ωB97X-D3(BJ) predicts that the gas-phase protolysis NiCl2 + CH3CH(CH3)OH → Ni(CH3CH(CH3)O)Cl + HCl has a Ni-Cl distance (reacting bond in the first reactant) of 2.07 Å, a Ni-Cl Mayer bond order (reacting bond in the first reactant) of 1.15, a Hirshfeld charge on the Ni in the first reactant of 0.41 e, a H-O distance (reacting bond in the second reactant) of 0.96 Å and a H-O Mayer bond order (reacting bond in the second reactant) of 0.98. ωB97X-D3(BJ) predicts that the reaction of NiCl₂ with SiH₂Cl₂ to form Ni(SiHCl₂)Cl and HCl in the gas phase has a Ni-Cl distance (reacting bond in the first reactant) of 2.07 Å, a Ni-Cl Mayer bond order (reacting bond in the first reactant) of 1.15, a Hirshfeld charge on the Ni in the first reactant of 0.41 e, a H-Si distance (reacting bond in the second reactant) of 1.47 Å and a H-Si Mayer bond order (reacting bond in the second reactant) of 0.94. ωB97X-D3(BJ) predicts that the reactant complex of the gas-phase protolysis NiCl2 + CH3SH → Ni(CH3S)Cl + HCl (triplet) has a Ni-Cl distance (bond that the reaction breaks) of 2.13 Å, a Ni-Cl Mayer bond order (bond that the reaction breaks) of 0.98, a H-S distance (bond that the reaction breaks) of 1.34 Å, a H-S Mayer bond order (bond that the reaction breaks) of 0.95, a Ni-S distance (bond that the reaction forms) of 2.33 Å and a Ni-S Mayer bond order (bond that the reaction forms) of 0.58. ωB97X-D3(BJ) gives the reactant complex of the gas-phase ligand exchange NiHCl + AlH3 → NiH2 + AlH2Cl (triplet) a Ni-Cl distance (bond that the reaction breaks) of 2.11 Å, a Ni-Cl Mayer bond order (bond that the reaction breaks) of 1.04, a Al-H distance (bond that the reaction breaks) of 1.76 Å, a Al-H Mayer bond order (bond that the reaction breaks) of 0.46, a Ni-H distance (bond that the reaction forms) of 1.65 Å and a Ni-H Mayer bond order (bond that the reaction forms) of 0.50.